crystal & space group & system & theory & result \\
\hline
Nb5Rh3O & #193 & - & r2SCAN & mass per unit volume 9.65 g/cc; energy above the convex hull of competing phases 44 meV atom⁻¹; cohesive energy 6.47 eV/atom; Fermi-level density of states 0.88 per eV per atom \\
ErTh3As4 & Pm-3m & - & r2SCAN & cell volume per atom 26.5 Å3/atom \\
CsRbV2F6 & Fm-3m & - & r²SCAN+U & formation enthalpy -3.05 eV/atom \\
CsNiI3 & #194 & - & r²SCAN+rVV10 & magnetization M 0.00 μ_B/atom \\
RbPbBr3 & Cmcm & - & DD-RSH-CAM with spin-orbit coupling & theoretical band gap 3.75 eV \\
FeSeS & P21/c & - & r2SCAN & mass per unit volume 6.18 g/cc; cohesive energy 3.78 eV/atom \\
Ra2BaAg3P3 & P-62m & - & r2SCAN & magnetization M 0.00 μ_B/atom \\
LiMoO2 & Fd-3m & - & r²SCAN+U & formation enthalpy -2.05 eV/atom \\
Ni2OF3 & #38 & - & r²SCAN+U & energy above the convex hull of competing phases 100 meV atom⁻¹ \\
LiAg2I3 & #67 & - & r²SCAN+rVV10 & cell volume per atom 31.1 Å3/atom \\
NaBiSnS4 & #62 & - & r2SCAN & theoretical band gap 1.05 eV \\
AlTiO3 & R32 & - & PBE & cell volume per atom 9.7 Å3/atom \\
TaFe3B2 & #191 & - & PBE & magnetization M 0.14 μ_B/atom \\
LuAgS2 & #109 & - & HSE06 & formation enthalpy -1.46 eV/atom \\
BeThF6 & Fm-3m & - & r2SCAN & formation enthalpy -3.87 eV/atom \\
Pt5P2 & #15 & no spin & PBE & cell volume per atom 16.8 Å3/atom \\